bare θ-TaN(0001), ending in Ta, surface Ta atom (bonded to 3 N, and to O of the adsorbate; level with the adsorbate-free surface's top heavy atom; one of 6 alike) beside reacted RuO4 (split into Ru (on Ta) and 4 × O (on Ta)), surface coverage 1.12 nm⁻² by r²SCAN+rVV10 (remark: the surface is metastable, as it has a lower form; other products may be lower) → shortest bond length Ta-N 2.21 Å, longest bond length Ta-N 2.26 Å, bond length Ta-O (to the adsorbate) 2.03 Å